{"formula": "AlTaO4 (aluminum orthotantalate)", "sg": "Pbcn, No. 60", "case": "(010) plane strained biaxially by +1.6%, remaining dimensions unchanged", "xc": "GGA-PBEsol", "lowest zone-centre optic mode frequency (negative when imaginary) [cm^-1]": 79.45}